Calculated properties

[DFT (r2SCAN)] Ni4Sn7As6 (R-3): net moment = 0.00 μB/atom
[DFT (r2SCAN)] B2 Li2 Ni1 Rh5 (P4/mbm) (remark: the magnetic order is undecided): net moment = 0.00 μB/atom
[DFT (r2SCAN)] NbFeSb half-Heusler: net moment = 0.00 μB/atom
[DFT-PBEsol] Al1 Ru1 Ti2 (P4/mmm): net moment = 0.00 μB/atom
[DFT (r2SCAN)] Al4 Pt2 V1 (R3̄m): net moment = 0.36 μB/atom
[DFT (r2SCAN)] Ti2NbMo (Imm2): net moment = 0.00 μB/atom
[DFT (r2SCAN)] Nb1 Sr1 Te5 W1 (Pm): net moment = 0.03 μB/atom
[DFT (r2SCAN)] VCr2C2 (Cmcm): net moment = 0.00 μB/atom
[DFT (r2SCAN)] Mn4 Si2 Zr1 (P4₂/mnm): net moment = 0.00 μB/atom
[DFT (r2SCAN)] Cu2 O5 Pt1 Ru1 (P2/m) (remark: the magnetic order is undecided): net moment = 0.06 μB/atom
[DFT (r2SCAN)] Ba5SrAuScHf2Ti2O18 (Cm): net moment = 0.00 μB/atom
[rev-vdW-DF2] Ge1 Pd1 S3 (C2/m): net moment = 0.00 μB/atom
[r2SCAN+U+rVV10] Cl6 Co1 Th1 (P4₂/mcm) (remark: the magnetic order is undecided): net moment = 0.00 μB/atom
[r2SCAN+U] F6 Ni1 Pd2 (Pbca): net moment = 0.00 μB/atom
[r2SCAN+U] Fe1 Ir1 Na2 O6 (R3̄) (remark: the magnetic order is undecided): net moment = 0.30 μB/atom
[r2SCAN+U] CrVO₄-III: net moment = 0.00 μB/atom
[DFT (r2SCAN)] LaHfFe2 (Pmm2) (remark: the magnetic order is undecided): net moment = 0.00 μB/atom
[r2SCAN+rVV10] N2 O7 Zr1 (P2₁/m): net moment = 0.00 μB/atom
[DFT (r2SCAN)] Ga1 O5 Ti1 Y1 (Pbam): net moment = 0.00 μB/atom
[r2SCAN+U] Mn1 O6 Sr2 Zr1 (Fm3̄m): net moment = 0.00 μB/atom
[DFT (r2SCAN)] Al1 B2 Ir5 Zr2 (P4/mbm): net moment = 0.00 μB/atom
[SCAN] Ba2 Be1 P2 (Ibam): net moment = 0.00 μB/atom
[r2SCAN+rVV10] Cu1 Ge2 In1 P4 (P3̄m1): net moment = 0.00 μB/atom
[DFT (r2SCAN)] Au1 Ga1 In2 O5 (P6₃/mmc): net moment = 0.00 μB/atom